[r²SCAN+rVV10 with HSE06 band edges] AuAlTe2 (P42/m, #84), Au-site vacancy (VAu): ZPL energy for electron capture by the 0 charge state = 1.49 eV, reorganization energy for electron capture by the q = 0 defect = 0.69 eV, average phonon energy ⟨ħω⟩ for electron trapping at a defect of charge 0 = 20 meV, classical barrier for nonradiative electron capture in the 0 charge state = 0.23 eV, vertical emission energy for radiative electron capture by the 0 state = 0.80 eV, photoluminescence linewidth at 300 K for recombination of a conduction-band electron with the defect in charge state 0 = 0.45 eV